Simulation summary

Crystal  Symmetry  System  Method  Mean density of states in a window of roughly ±0.2 eV centred on EF [states/eV per atom]
C2 N2 Nb1 Ti3 (112̄0)  R3m  7.6 Å film  PBEsol  0.415